At the r²SCAN on HSE06 geometries level, the V<sub>O</sub>–La<sub>Zr</sub> complex in baddeleyite (ZrO<sub>2</sub>) (charge -2, spin 1/2, on the O site with 3 Zr at a mean 2.09 Å, about C1 symmetry, nucleus: Zr with 6 O at 2.16 to 2.46 Å, with the most spin) shows an atomic spin population (Voronoi partitioning) of 0.423 electrons.

At the RPBE//rev-vdW-DF2 level, the reaction NH3* + F* → NH2* + HF* on Ni/Si-terminated NiSi(010) (axes b < a < c) shows an energy barrier measured from the isolated adsorbed reactants of 1.45 eV.

At the r²SCAN+rVV10//rev-vdW-DF2 level, the reaction Co(Me-amd)2* → Co(CH3NC(CH2)NCH3)(Me-amd)* + H* on Si-terminated CoSi2(111) precovered with 16.1 Si per nm² (1.49 nm² cell, Me-amd: N,N'-dimethylacetamidinate) (remark: the same calculation in rev-vdW-DF2 missed its lab check on clean surfaces' barriers; may be bound too weakly, as this method favours another spin) shows an activation energy (E<sub>a</sub>) relative to the adsorbed reactant state of 1.44 eV and an E<sub>a</sub>,app (from the gas-phase reactant) of -2.60 eV.

According to PBEsol on HSE06 geometries, the V<sub>La</sub>–Hf<sub>La</sub> complex in A-type La<sub>2</sub>O<sub>3</sub> (charge -1, spin 1/2, about C1 symmetry, nucleus: La with 7 O at 2.36 to 2.86 Å, 2.86 Å from the atom with the most spin) (remark: this charge is never the stable one; not fully relaxed; the isotropic part lacks core polarization) has an A<sub>iso</sub>(¹³⁹La) of -18.5 MHz and an anisotropic ¹³⁹La hyperfine coupling constant b (A∥ = a + 2b) of -0.94 MHz.

According to one-shot HSE06 on r²SCAN+rVV10 orbitals and geometries, a free-standing (10-10) film of 6 cation layers cut from wurtzite (P63mc) AlN (3×2 cell, bare, doped with 1 In for Al per 92 Å² cell, dopants in the second cation layer) (remark: not checked against measurements; the k-mesh can miss a band edge) has an E<sub>vac</sub> − E<sub>VBM</sub> at the surface closest to the dopants of 6.37 eV, an energy from the valence band maximum to the vacuum level at the far face of 6.45 eV, an electron affinity χ on the dopant side of 2.53 eV, an electron affinity of the far surface of 2.61 eV and a calculated band gap (counting any surface states) of 3.84 eV.

According to optB88-vdW//rev-vdW-DF2, dissociation of adsorbed Mo(CO)6 into adsorbed Mo(CO)5 and CO on the Si-terminated (112) surface of tetragonal MoSi2 carrying 6.1 Cl atoms per nm² (1.65 nm² of surface per periodic cell) (remark: the same calculation in rev-vdW-DF2 missed its lab check on clean surfaces' barriers; the surface itself rearranges; the search may have missed a lower arrangement of the layer; may include a further rebuilding of the surface; it binds differently on the clean surface) has a transition-state destabilization relative to the clean surface, both energies referenced to the gas (positive = less stable) of 0.76 eV.

According to r²SCAN+rVV10, the reaction Si-H* + InMe3 → Si-InMe2* + CH4 (ligand exchange on a hydrogen-ended surface) on Si<sub>0.5</sub>Ge<sub>0.5</sub>(100)(2×1)-H with all dimer atoms singly H-terminated (lateral cell area of 1.22 nm²) (remark: one random arrangement of the alloy) has a d_In-Si (new bond, final state) of 2.61 Å.

At the rev-vdW-DF2 level, an adlayer of NiCp on Al-terminated Ni2Al3(10-11) (1.21 nm² cell) (remark: not checked against measurements) shows an average formation energy per adsorbed species at 0.8 per square nanometre, referred to solid nickel and the gases CH<sub>4</sub> and H<sub>2</sub> of 3.54 eV, an average formation energy per adsorbed species at 1.7 per square nanometre, referred to solid nickel and the gases CH<sub>4</sub> and H<sub>2</sub> of 3.54 eV, an average formation energy per adsorbed species at 2.5 per square nanometre, referred to solid nickel and the gases CH<sub>4</sub> and H<sub>2</sub> of 3.65 eV, an average formation energy per adsorbed species at 3.3 per square nanometre, referred to solid nickel and the gases CH<sub>4</sub> and H<sub>2</sub> of 3.92 eV and an average formation energy per adsorbed species at 4.1 per square nanometre, referred to solid nickel and the gases CH<sub>4</sub> and H<sub>2</sub> of 4.50 eV.